First-principles data

A surface W atom (bonded to 10 W, and to Cl of the adsorbate; level with the adsorbate-free surface's top heavy atom; one of 8 alike) beside reacted Si(nPr)Cl3 (split into C3H7Si (on W) and 3 × Cl (on W)) on bare W(110) surface (surface coverage 0.88 nm⁻²) was studied in r2SCAN ΔSCF on r2SCAN+rVV10 geometries (remark: its lab check passed, but had no case like this; other products may be lower), where its core-level W 4f7/2 binding energy (from the Fermi level, calibrated to one measured line) equals 31.23 eV, its core-level W 4f7/2 binding-energy shift (relative to the substrate's own line) equals -0.16 eV, its initial-state part of the W 4f7/2 shift (relative to the substrate's own line) equals 0.01 eV and its final-state (screening) part of the W 4f7/2 shift (relative to the substrate's own line) equals -0.17 eV.